First-principles data

p(2×2) asymmetric-dimer reconstruction of clean Si(100), surface Si atom (bonded to 3 Si, and to O of the adsorbate; 0.3 Å below the adsorbate-free surface's top heavy atom; one of 2 alike) beside reacted H2O2 (split into 2 × OH (on Si)), adsorbate coverage of 0.85 per nm² by PBEsol ΔSCF on r2SCAN+rVV10 geometries (remark: other products may be lower) -> Si 2p3/2 core ionization energy (relative to the vacuum level of the surface with no adsorbate, calibrated using one experimental peak) 104.96 eV, EB(Si 2p3/2) − EB(substrate Si 2p3/2) 0.62 eV
bare NiSi (010) substrate (Pnma axes, b < a, c), surface Si atom (bonded to 4 Ni and Si, and to Br of the adsorbate; 0.1 Å above the adsorbate-free surface's top heavy atom) beside reacted HBr (split into Br (on Si) and H (on Si)), adsorbate coverage of 0.89 per nm² by RPBE ΔSCF on r2SCAN+rVV10 geometries (remark: its lab check passed, but had no case like this; the thin slab distorts; the surface is metastable, as it has a lower form; other products may be lower) -> BE(Si 2p3/2) relative to the Fermi edge with single-line experimental calibration 99.82 eV, EB(Si 2p3/2) − EB(substrate Si 2p3/2) 0.14 eV
amorphous SiO2 with 4.1 Si-CH3 per nm², surface Si atom (bonded to 3 O, and to C of the adsorbate; 1.9 Å below the adsorbate-free surface's top heavy atom) beside reacted 3-hexyne (turned into C7H13 (with CH3 from the slab, on Si)), coverage 0.69 per nm² by r2SCAN ΔSCF on r2SCAN+rVV10 geometries (remark: its lab check passed, but had no case like this; one small patch, and a learned potential made the glass; other products may be lower) -> Si 2p3/2 core ionization energy (relative to the vacuum level of the surface with no adsorbate, calibrated using one experimental peak) 107.20 eV, EB(Si 2p3/2) − EB(substrate Si 2p3/2) -0.89 eV, initial-state part of BE(Si 2p3/2) − BE(substrate Si 2p3/2) -0.56 eV, ΔBE_final(Si 2p3/2) vs. substrate peak -0.33 eV
gaseous trisilane (Si3H8), Si atom (bonded to 2 H and 2 Si), free molecule by RPBE ΔSCF on r2SCAN+rVV10 geometries -> Si 2p3/2 BE (vs. E_vac, one-point calibration to experiment) 106.17 eV, Si 2p3/2 core-level shift with respect to Si bound to 4 H atoms in gaseous SiH4 -0.93 eV
pristine rhodium (111) substrate, Si atom (in C6H14NSi; bonded to N, and to 3 Rh of the surface) of reacted SiH3(NiPr2) (split into C6H14NSi (on Rh) and 3 × H (on Rh)), adsorbate coverage of 1.01 per nm² by r2SCAN ΔSCF on r2SCAN+rVV10 geometries (remark: its lab check passed, but had no case like this; other products may be lower) -> BE(Si 2p3/2) relative to the Fermi edge with single-line experimental calibration 99.30 eV
Ir(111) with a quarter monolayer of O adsorbed at fcc hollows in a (2×2) pattern, Si atom (in Cl2Si; bonded to 2 Cl, and to O and Ir of the surface) of reacted Si2Cl6 (split into Cl2Si (on Ir and O), Cl3OSi (with O from the slab, on Ir) and Cl (on Ir)), adsorbate coverage of 0.98 per nm² by RPBE ΔSCF on r2SCAN+rVV10 geometries (remark: its lab check passed, but had no case like this; other products may be lower) -> BE(Si 2p3/2) relative to the Fermi edge with single-line experimental calibration 101.42 eV
amorphous InGaZnO4 with 6.9 OH groups/nm², Si atom (in Cl4Si2; bonded to Cl and Si, and to 2 O of the surface) of the adsorbed product of the step O-H* + O-Si(SiCl3)Cl2* → (O)2Si(SiCl3)Cl* + HCl (earlier: Si2Cl6 binds at O-H and loses Cl as HCl; SiCl3 = trichlorosilyl), adsorbate coverage of 0.86 per nm² by PBEsol ΔSCF on r2SCAN+rVV10 geometries (remark: its lab check passed, but had no case like this; one small patch, and a learned potential made the glass; the surface is metastable, as it has a lower form; the product may have lower forms) -> Si 2p3/2 core ionization energy (relative to the vacuum level of the surface with no adsorbate, calibrated using one experimental peak) 106.49 eV
gaseous aminotrimethylsilane (SiMe3(NH2)), Si atom (bonded to N and 3 C), free molecule by PBEsol ΔSCF on r2SCAN+rVV10 geometries -> Si 2p3/2 BE (vs. E_vac, one-point calibration to experiment) 106.04 eV, Si 2p3/2 core-level shift with respect to Si bound to 4 H atoms in gaseous SiH4 -1.06 eV
pristine ruthenium (0001) substrate, Si atom (bonded to 3 Ru of the surface) of the adsorbed product of the step SiH2* → SiH* + H* (earlier: SiH4 dissociates at its bond to H, then the fragment gives H to the face), adsorbate coverage of 0.99 per nm² by r2SCAN ΔSCF on r2SCAN+rVV10 geometries (remark: its lab check passed, but had no case like this; one H had left the Si atom beforehand, which the equation doesn't show; the product may have lower forms) -> BE(Si 2p3/2) relative to the Fermi edge with single-line experimental calibration 98.41 eV
clean hexagonal La2O3(0001), Si atom (in C3H9Si; bonded to 3 C, and to O of the surface) of the adsorbed product of the step SiMe3(NMe2) → SiMe3* + NMe2*, adsorbate coverage of 0.83 per nm² by PBEsol ΔSCF on r2SCAN+rVV10 geometries (remark: its lab check passed, but had no case like this; the product may have lower forms; a little less sure, as it converged slowly) -> Si 2p3/2 core ionization energy (relative to the vacuum level of the surface with no adsorbate, calibrated using one experimental peak) 105.36 eV
bare, unpassivated (001) surface of the C54 polymorph of TiSi2, surface Si atom (bonded to 2 Si and 4 Ti; 0.1 Å below the surface's top heavy atom; one of 16 alike) by RPBE ΔSCF on r2SCAN+rVV10 geometries (remark: its lab check passed, but had no case like this; the thin slab distorts; the surface is metastable, as it has a lower form) -> BE(Si 2p3/2) relative to the Fermi edge with single-line experimental calibration 99.13 eV, EB(Si 2p3/2) − EB(substrate Si 2p3/2) 0.05 eV
4H-SiC(0001), with one OH on each top Si atom, surface Si atom (bonded to O and 2 C, and to F of the adsorbate; 1.4 Å below the adsorbate-free surface's top heavy atom) beside reacted F2 (split into F (on Si) and HF (with H from the slab, with no bond to the surface)), coverage 1.02 per nm² by PBEsol ΔSCF on r2SCAN+rVV10 geometries (remark: an idealized termination; other products may be lower) -> Si 2p3/2 core ionization energy (relative to the vacuum level of the surface with no adsorbate, calibrated using one experimental peak) 106.17 eV, EB(Si 2p3/2) − EB(substrate Si 2p3/2) 0.87 eV
monoclinic HfO2(-111) hydroxylated to 2.3 bridged and 2.3 terminal OH groups/nm², Si atom (in C6H15O3Si; bonded to 3 O, and to 2 O of the surface) of the adsorbed product of the step O-H* + Si(OEt)4 → O-Si(OEt)3* + EtOH, adsorbate coverage of 0.76 per nm² by r2SCAN ΔSCF on r2SCAN+rVV10 geometries (remark: its lab check passed, but had no case like this; the product may have lower forms) -> Si 2p3/2 core ionization energy (relative to the vacuum level of the surface with no adsorbate, calibrated using one experimental peak) 107.16 eV
H:Si0.5Ge0.5(100)-(2×1) with both atoms of every dimer singly H-terminated, Si atom (in C3H9Si; bonded to 3 C, and to Si of the surface) of the adsorbed product of the step Si-H* + SiMe3(NMe2) → Si-SiMe3* + HNMe2, adsorbate coverage of 0.82 per nm² by r2SCAN ΔSCF on r2SCAN+rVV10 geometries (remark: its lab check passed, but had no case like this; one random arrangement of the alloy; the product may have lower forms) -> Si 2p3/2 core ionization energy (relative to the vacuum level of the surface with no adsorbate, calibrated using one experimental peak) 104.46 eV, EB(Si 2p3/2) − EB(substrate Si 2p3/2) 0.51 eV, initial-state part of BE(Si 2p3/2) − BE(substrate Si 2p3/2) -0.62 eV, ΔBE_final(Si 2p3/2) vs. substrate peak 1.13 eV
β-Si3N4(0001) with 6.0 NH2 and 6.0 NH per nm², Si atom (in Cl2Si; bonded to 2 Cl, and to 2 N of the surface) of the adsorbed product of the step N-H* + N-SiCl3* → (N)2SiCl2* + HCl (earlier: SiCl4 binds at N-H and loses Cl as HCl), coverage 0.67 per nm² by HSE06 ΔSCF on r2SCAN+rVV10 geometries (remark: its lab check passed, but had no case like this; the product may have lower forms) -> Si 2p3/2 core ionization energy (relative to the vacuum level of the surface with no adsorbate, calibrated using one experimental peak) 106.48 eV, EB(Si 2p3/2) − EB(substrate Si 2p3/2) 1.80 eV
gaseous tris(dimethylamino)silane (SiH(NMe2)3), Si atom (bonded to H and 3 N), free molecule by PBEsol ΔSCF on r2SCAN+rVV10 geometries -> Si 2p3/2 BE (vs. E_vac, one-point calibration to experiment) 106.08 eV, Si 2p3/2 core-level shift with respect to Si bound to 4 H atoms in gaseous SiH4 -1.01 eV
Ge(100)-(2×1), with one SH and one H on each dimer, and every SH on the same side of the row, Si atom (in C3H9Si; bonded to 3 C, and to S of the surface) of the adsorbed product of the step S-H* + SiMe3(NMe2) → S-SiMe3* + HNMe2, coverage 0.78 per nm² by PBEsol ΔSCF on r2SCAN+rVV10 geometries (remark: its lab check passed, but had no case like this; the product may have lower forms) -> Si 2p3/2 core ionization energy (relative to the vacuum level of the surface with no adsorbate, calibrated using one experimental peak) 105.38 eV
pristine copper (111) substrate, Si atom (bonded to 3 H, and to 2 Cu of the surface) of intact adsorbed Si2H6, adsorbate coverage of 1.14 per nm² by RPBE ΔSCF on r2SCAN+rVV10 geometries (remark: its lab check passed, but had no case like this; partly dissociated, with a bond stretched by over 18%; at best metastable, as a reacted form is lower) -> BE(Si 2p3/2) relative to the Fermi edge with single-line experimental calibration 99.84 eV
ZrO2(-111) (monoclinic, hydroxylated, bridging OH at 4.5 nm⁻²), Si atom (in Cl2HSi; bonded to H and 2 Cl, and to 2 O of the surface) of reacted SiHCl3 (split into Cl2HSi (on O and Zr) and Cl (on Zr)), adsorbate coverage of 0.75 per nm² by r2SCAN ΔSCF on r2SCAN+rVV10 geometries (remark: its lab check passed, but had no case like this; other products may be lower) -> Si 2p3/2 core ionization energy (relative to the vacuum level of the surface with no adsorbate, calibrated using one experimental peak) 107.05 eV
bare alpha-Al2O3 (0001), Si atom (bonded to N and 3 C) of intact adsorbed SiMe3(NMe2), adsorbate coverage of 0.73 per nm² by r2SCAN ΔSCF on r2SCAN+rVV10 geometries (remark: its lab check passed, but had no case like this) -> Si 2p3/2 core ionization energy (relative to the vacuum level of the surface with no adsorbate, calibrated using one experimental peak) 106.20 eV
bare CoSi2(111), ending in a Si-Co-Si trilayer, surface Si atom (bonded to 3 Co and 2 Si, and to O of the adsorbate; level with the adsorbate-free surface's top heavy atom) beside intact adsorbed acetylacetone (enol), coverage 0.91 per nm² by PBEsol ΔSCF on r2SCAN+rVV10 geometries (remark: its lab check passed, but had no case like this) -> BE(Si 2p3/2) relative to the Fermi edge with single-line experimental calibration 99.84 eV, EB(Si 2p3/2) − EB(substrate Si 2p3/2) 0.26 eV
pristine cobalt (0001) substrate, Si atom (in Cl2Si; bonded to 2 Cl, and to 2 Co of the surface) of reacted SiCl4 (split into Cl2Si (on Co) and 2 × Cl (on Co)), adsorbate coverage of 1.19 per nm² by RPBE ΔSCF on r2SCAN+rVV10 geometries (remark: its lab check passed, but had no case like this; other products may be lower) -> BE(Si 2p3/2) relative to the Fermi edge with single-line experimental calibration 100.47 eV